sodium mercury phosphide Na₄HgP₂ (R-3m), mercury vacancy (V_Hg); r2SCAN+rVV10 with HSE06 band edges; zero-phonon line (ZPL) for electron capture at q = +1 0.87 eV; lattice relaxation energy for electron capture by the +1 charge state 0.36 eV; average phonon energy ⟨ħω⟩ for electron trapping at a defect of charge +1 29 meV; lower limit on the Huang–Rhys factor for electron capture by a center of charge +1 12.4; classical energy barrier to non-radiative electron capture by the defect in charge state +1 0.17 eV; peak emission energy E_em for electron capture at charge +1 (if radiative) 0.50 eV
hexagonal delafossite CuScO₂, (21-30) surface, outermost layer CuO₂, subsurface 2 Sc, from the bulk band edges; r2SCAN; ionization energy 4.5 eV